| crystal | symmetry | system | theory | remark | result |
|---|---|---|---|---|---|
| AlMg6Zn | P-6m2 | substitutional Hg on the Al site, 1 in 6 | LDA | - | electronic density of states near the Fermi level (within about 0.4 eV) 0.342 states/eV per atom |
| Mo3Rh5 | Amm2 | neutral Mo vacancy (site 3 of 3), 32-atom cell | PBEsol | - | electronic density of states near the Fermi level (within about 0.4 eV) 0.842 states/eV per atom |
| La3ScSe8Y3 | R-3m | neutral Se vacancy (5-fold site), 30-atom cell | AM05 | - | electronic density of states near the Fermi level (within about 0.4 eV) 0.534 states/eV per atom |
| BiCGeSc4 | P21/m | - | PBEsol | - | electronic density of states near the Fermi level (within about 0.4 eV) 0.601 states/eV per atom |
| Ca3GaO | Pm-3m | - | r²SCAN+SOC | - | electronic density of states near the Fermi level (within about 0.4 eV) 0.516 states/eV per atom |
| Ba2In2Zn3 | C2/m | substitutional Ga on the Zn site (4-fold site), 1 in 12 | BEEF-vdW | - | electronic density of states near the Fermi level (within about 0.4 eV) 0.714 states/eV per atom |
| Co5Ni3Si4 | Pm | substitutional Sb on the Si site (site 4 of 4), 1 in 8 | HSE06 | - | electronic density of states near the Fermi level (within about 0.4 eV) 0.352 states/eV per atom |
| HfN5Y4 | I4/m | substitutional B on the N site (next to 2 Hf and 4 Y), 1 in 15 | PBEsol | - | electronic density of states near the Fermi level (within about 0.4 eV) 0.145 states/eV per atom |
| WFe4Al | F-43m | - | PBEsol | - | electronic density of states near the Fermi level (within about 0.4 eV) 1.013 states/eV per atom; electron spin polarization in an energy window around EF -11.47 %; maximum local spin moment 1.533 μB |
| Ag7SrZn5 | C2 | - | PBEsol | - | electronic density of states near the Fermi level (within about 0.4 eV) 0.339 states/eV per atom |
| La2Zn5Sn | P21/m | neutral La interstitial, 32-atom cell | r²SCAN | - | electronic density of states near the Fermi level (within about 0.4 eV) 0.418 states/eV per atom |
| Sr2Ag2Zn | C2/m | - | HISS | - | electronic density of states near the Fermi level (within about 0.4 eV) 0.465 states/eV per atom |
| antiperovskite InNSc3 | Pm-3m | substitutional Pd on the In site, 25% Pd | HSE06 | - | electronic density of states near the Fermi level (within about 0.4 eV) 0.291 states/eV per atom |
| AgAuCaPd | I-4m2 | substitutional Cu on the Au site, 1 in 8 | PBEsol | - | electronic density of states near the Fermi level (within about 0.4 eV) 0.273 states/eV per atom |
| SrNiIn4 | Cmcm | - | SOGGA | - | electronic density of states near the Fermi level (within about 0.4 eV) 0.421 states/eV per atom |
| NbNi2SeTe2 | P21/m | - | PBEsol | - | electronic density of states near the Fermi level (within about 0.4 eV) 0.609 states/eV per atom |
| L12 NbRu3 | - | substitutional Zr on the Nb site, 11.1% Zr | WC | - | electronic density of states near the Fermi level (within about 0.4 eV) 1.142 states/eV per atom |
| AlCoRhZn | F-43m | - | HSE12 | - | electronic density of states near the Fermi level (within about 0.4 eV) 0.241 states/eV per atom |
| C3NbTaV | P3m1 | - | vdW-DF3-opt1 | - | electronic density of states near the Fermi level (within about 0.4 eV) 0.427 states/eV per atom |
| La2Ru3Ni | R-3m | - | optB88-vdW | - | electronic density of states near the Fermi level (within about 0.4 eV) 0.953 states/eV per atom |
| RuCo | P3m1 | Mn substituting for Co (site 1 of 5), 6.67% Mn | r²SCAN | - | electronic density of states near the Fermi level (within about 0.4 eV) 1.000 states/eV per atom; electron spin polarization in an energy window around EF -18.72 %; total spin magnetic moment of the cell 26.83 μB; maximum local spin moment 3.432 μB |
| γ-trititanium pentaoxide | - | substitutional Ge on the O site (site 1 of 3), 1 in 20 | r²SCAN+SOC | doubtful: the average over energy may be far from the value at the Fermi level itself, and can even change the other way | electronic density of states near the Fermi level (within about 0.4 eV) 0.609 states/eV per atom |
| awaruite (FeNi3) | - | substitutional Mo on the Fe site, 11.1% Mo | PBEsol | - | electronic density of states near the Fermi level (within about 0.4 eV) 0.910 states/eV per atom; electron spin polarization in an energy window around EF -47.92 %; total spin magnetic moment of the cell 38.43 μB; maximum local spin moment 2.945 μB |
| CScTeY | P63mc | - | TASK | - | electronic density of states near the Fermi level (within about 0.4 eV) 0.108 states/eV per atom |